First-principles data

LiV2O5 in Pmmn by r2SCAN (remark: doubtful: it includes the strain energy of another functional's geometry) -> formation energy from the elements -2.54 eV/atom
Ba2ZrPbO6 in P4/mmm by PBEsol (remark: doubtful: it includes the strain energy of another functional's geometry) -> formation energy from the elements -2.57 eV/atom